| Formula | System | Theory | Remark | PAW-sphere p spin population of the atom [electrons] |
|---|---|---|---|---|
| ferroelectric orthorhombic HfO2 | Sc_{Hf}–N_{O}, charge +3, spin 1/2, on the O site with 3 Hf at a mean 2.10 Å, about C1 symmetry, nucleus: N with 2 O at 1.34 to 1.35 Å, 1 Sc at 2.29 Å and 1 Hf at 2.30 Å, part of the defect and with the most spin | HSE06 | the electron may be partly the host's own | 0.411 |